We ran HSE on Li2UPuF8 in I-4 and found that its computed bandgap energy is 1.62 eV.